First-principles data

Calculations on U3ReO12 (Im-3m) (+2.25% biaxial strain in the (110) plane) with HSE yield a net magnetic moment of 0.06 μB/atom.

With r²SCAN, we obtain for CoPt2 (I4/mmm) (-1% biaxial strain in the (001) plane) a net magnetic moment of 0.90 μB/atom.

Calculations on TaVZr2Se8 (P-1) with HSE yield a net magnetic moment of 0.17 μB/atom.

With r²SCAN, we obtain for TiFe2Cd (P4/mmm) (remark: doubtful: it relaxed to a cell whose proportions differ from the given one's by over 8%) a net magnetic moment of 0.87 μB/atom.

With HSE, we obtain for LaCrCl2F4 (I4/mmm) (+2% biaxial strain in the (001) plane, other dimensions held) a net magnetic moment of 0.38 μB/atom.

With r²SCAN, we obtain for Co5Ru2 (C2/m) a net magnetic moment of 1.53 μB/atom.

Calculations on MnGa2PO8 (Cmmm) with GGA-PBEsol yield a net magnetic moment of 0.18 μB/atom.

With mBEEF, we obtain for Ni4Au5 (I4/mmm) a net magnetic moment of 0.35 μB/atom.

Calculations on NiTeMoO6 (P2_12_12) with r2SCAN+rVV10 (remark: not the ground state) yield a net magnetic moment of 0.22 μB/atom.

With GGA-PBEsol, we obtain for NbFeIrNi (Pmmm) (-4.5% biaxial strain in the (001) plane) a net magnetic moment of 0.28 μB/atom.

With optB88-vdW, we obtain for MnPd3Ag4 (Immm) (spins ferromagnetic) a net magnetic moment of 0.57 μB/atom.

With r2SCAN+SOC, we obtain for Cu2FeAl (Fm-3m) (remark: not the ground state) a net magnetic moment of 0.74 μB/atom.

Calculations on CrFe5Al2 (I4/mmm) with PBEsol+SOC yield a net magnetic moment of 0.51 μB/atom.

Calculations on MgFe2B2 (I4/mmm) with HSE yield a net magnetic moment of 0.00 μB/atom.

With PBE+U, we obtain for Gd3Pd6In2Sn3 (Pmmn) a net magnetic moment of 1.57 μB/atom.

With GGA-PBEsol, we obtain for Pt2PdNi3 (P2/m) a net magnetic moment of 0.50 μB/atom.

With TPSS, we obtain for L12 PtNi3 (Pm-3m) (+3.6% shear strain between [110] and [001]) a net magnetic moment of 0.62 μB/atom. In experiments on unstrained PtNi3 (Cu3Au type (L1_2), ordered, Pm-3m), the saturation moment per atom is 0.38 μB (annealed, ordered; extrapolated to 0 K).

With rev-vdW-DF2, we obtain for MoPt2Se6 (C2/m) a net magnetic moment of 0.20 μB/atom.

With r²SCAN, we obtain for CeCuHf2N4 (Cmcm) a net magnetic moment of 0.07 μB/atom.

With r²SCAN, we obtain for η-Mn3N2 (I4/mmm) (spins ferromagnetic) a net magnetic moment of 2.11 μB/atom.

With HSE, we obtain for SrMoFeP2 (I-4m2) (spins 120° spiral) a net magnetic moment of 0.00 μB/atom.

With HSE, we obtain for Hf3CrN4 (R-3m) a net magnetic moment of 0.24 μB/atom.

With GGA-PBEsol, we obtain for FeCo5Cd2 (I4/mmm) a net magnetic moment of 1.23 μB/atom.

With HSE, we obtain for Eu2O3 (P-3m1) (on the lattice of Lu2O3) a net magnetic moment of 2.40 μB/atom.